{"formula": "AlIr", "sg": "Pm3̄m, No. 221", "case": "neutral vacancy on the Ir sublattice (V(Ir))", "xc": "r2SCAN", "remark": "not checked against measurements; the ideal crystal is unstable in this method", "formation energy relative to bulk Ir [eV]": 0.61}